Computed values

formula, space group, method, mean distance between the vanadium site and the 16 closest atoms [Å]
NiVSi, "C2/m, #12", r²SCAN, 2.803